With r2SCAN+U+rVV10, we obtain for Mn2SrO4 in Ama2, No. 40 a highest magnetic moment on any atom of 3.29 Bohr magnetons, a μ_0M_s of 0.00 T and an energy of the lowest non-ferromagnetic order relative to the ferromagnetic state of -18.9 meV per magnetic atom. With DFT-PBE, we obtain for CoMnAs in P4/nmm, No. 129 a highest magnetic moment on any atom of 3.12 Bohr magnetons, a μ_0M_s of 0.00 T, a Fermi-level spin polarization magnitude of 0.0 % and an energy of the lowest non-ferromagnetic order relative to the ferromagnetic state of -9.4 meV per magnetic atom. With DFT (r2SCAN), we obtain for FeHgS2 in I-42d, No. 122 a highest magnetic moment on any atom of 3.20 Bohr magnetons, a μ_0M_s of 0.00 T, a Fermi-level spin polarization magnitude of 0.0 % and an energy of the lowest non-ferromagnetic order relative to the ferromagnetic state of -101 meV per magnetic atom. Calculations on TaFeCa2O6 in P21/m, No. 11 with r2SCAN+U yield a highest magnetic moment on any atom of 3.97 Bohr magnetons, a μ_0M_s of 0.00 T and an energy of the lowest non-ferromagnetic order relative to the ferromagnetic state of -97 meV per magnetic atom. With DFT (r2SCAN), we obtain for Ru2EuP2 in I4/mmm, No. 139 a highest magnetic moment on any atom of 6.79 Bohr magnetons, a μ_0M_s of 0.92 T, a Fermi-level spin polarization magnitude of 34 % and an energy of the lowest non-ferromagnetic order relative to the ferromagnetic state of 9 meV per magnetic atom. With DFT (r2SCAN), we obtain for Mn2Sr2As2O in P-4m2, No. 115 a highest magnetic moment on any atom of 3.86 Bohr magnetons, a μ_0M_s of 0.00 T and an energy of the lowest non-ferromagnetic order relative to the ferromagnetic state of -499 meV per magnetic atom. With r2SCAN+rVV10, we obtain for CrMn3Te4 in I-42m, No. 121 (remark: the magnetic order is undecided) a highest magnetic moment on any atom of 4.14 Bohr magnetons, a μ_0M_s of 0.00 T, a Fermi-level spin polarization magnitude of 0.0 % and an energy of the lowest non-ferromagnetic order relative to the ferromagnetic state of -291 meV per magnetic atom. Calculations on Be16Co6V in Fd-3m, No. 227 with DFT (r2SCAN) (remark: the magnetic order is undecided) yield a highest magnetic moment on any atom of 1.06 Bohr magnetons, a μ_0M_s of 0.33 T, a Fermi-level spin polarization magnitude of 28 % and an energy of the lowest non-ferromagnetic order relative to the ferromagnetic state of -1 meV per magnetic atom. With r2SCAN+U, we obtain for double perovskite OsNiSr2O6 in I4/m, No. 87 a highest magnetic moment on any atom of 1.74 Bohr magnetons, a μ_0M_s of 0.38 T, a Fermi-level spin polarization magnitude of 100 % and an energy of the lowest non-ferromagnetic order relative to the ferromagnetic state of 23 meV per magnetic atom. With DFT-PBE, we obtain for MnCsF4 in I4/mcm, No. 140 a highest magnetic moment on any atom of 3.06 Bohr magnetons, a μ_0M_s of 0.00 T and an energy of the lowest non-ferromagnetic order relative to the ferromagnetic state of -7 meV per magnetic atom. In experiments on MnCsF4 (phase not stated), the ordered moment is 4.04 μB (for Mn, 2.2 K, neutron powder diffraction). With DFT (r2SCAN), we obtain for Na2Co3S4 in Cm a highest magnetic moment on any atom of 2.20 Bohr magnetons, a μ_0M_s of 0.20 T and an energy of the lowest non-ferromagnetic order relative to the ferromagnetic state of -49 meV per magnetic atom. Calculations on RbFeO5S in P21, No. 4 with hybrid DFT (HSE06) yield a highest magnetic moment on any atom of 3.69 Bohr magnetons, a μ_0M_s of 0.00 T and an energy of the lowest non-ferromagnetic order relative to the ferromagnetic state of -258 meV per magnetic atom. Calculations on ReYbB4 in Cmmm, No. 65 with DFT (r2SCAN) yield a highest magnetic moment on any atom of 0.24 Bohr magnetons, a μ_0M_s of 0.04 T, a Fermi-level spin polarization magnitude of 65 % and an energy of the lowest non-ferromagnetic order relative to the ferromagnetic state of 3 meV per magnetic atom. Calculations on PtGdSb in F-43m, No. 216 with DFT (r2SCAN) yield a highest magnetic moment on any atom of 7.04 Bohr magnetons, a μ_0M_s of 0.00 T and an energy of the lowest non-ferromagnetic order relative to the ferromagnetic state of -6 meV per magnetic atom. With r2SCAN+U+rVV10, we obtain for Fe2OF4·4H2O in Immm, No. 71 a highest magnetic moment on any atom of 3.77 Bohr magnetons, a μ_0M_s of 0.00 T and an energy of the lowest non-ferromagnetic order relative to the ferromagnetic state of -219 meV per magnetic atom. Calculations on NiZnF4 in P21/c, No. 14 with DFT (r2SCAN) yield a highest magnetic moment on any atom of 1.72 Bohr magnetons, a μ_0M_s of 0.00 T and an energy of the lowest non-ferromagnetic order relative to the ferromagnetic state of -8 meV per magnetic atom. With DFT (r2SCAN), we obtain for MnSrO2 in Cmcm, No. 63 a highest magnetic moment on any atom of 3.64 Bohr magnetons and a μ_0M_s of 0.42 T. Calculations on MgFeMo2O8 in C2/m with r2SCAN+U yield a highest magnetic moment on any atom of 3.45 Bohr magnetons, a μ_0M_s of 0.00 T and an energy of the lowest non-ferromagnetic order relative to the ferromagnetic state of -3 meV per magnetic atom. With DFT (r2SCAN), we obtain for CuGd2O4 in P21/c, No. 14 a highest magnetic moment on any atom of 6.85 Bohr magnetons, a μ_0M_s of 0.00 T and an energy of the lowest non-ferromagnetic order relative to the ferromagnetic state of -2 meV per magnetic atom. Calculations on CoReO4Cl in R3m with DFT (r2SCAN) (remark: the magnetic order is undecided) yield a highest magnetic moment on any atom of 2.43 Bohr magnetons, a μ_0M_s of 0.00 T and an energy of the lowest non-ferromagnetic order relative to the ferromagnetic state of 0.0 meV per magnetic atom. With DFT-PBE, we obtain for V3Sr4O9 in Immm, No. 71 a highest magnetic moment on any atom of 0.93 Bohr magnetons, a μ_0M_s of 0.00 T, a Fermi-level spin polarization magnitude of 0.0 % and an energy of the lowest non-ferromagnetic order relative to the ferromagnetic state of -1 meV per magnetic atom. With r2SCAN+rVV10, we obtain for V2Te2O7F2 in P-1, No. 2 a highest magnetic moment on any atom of 0.69 Bohr magnetons, a μ_0M_s of 0.00 T and an energy of the lowest non-ferromagnetic order relative to the ferromagnetic state of -1 meV per magnetic atom. Calculations on AgBaF4 in I4/mcm with DFT-PBE yield a highest magnetic moment on any atom of 0.52 Bohr magnetons, a μ_0M_s of 0.00 T and an energy of the lowest non-ferromagnetic order relative to the ferromagnetic state of -4 meV per magnetic atom. Calculations on TiLiP2Se6 in R3, No. 146 with r2SCAN+rVV10 (remark: the magnetic order is undecided) yield a highest magnetic moment on any atom of 0.78 Bohr magnetons, a μ_0M_s of 0.05 T and an energy of the lowest non-ferromagnetic order relative to the ferromagnetic state of 0.2 meV per magnetic atom.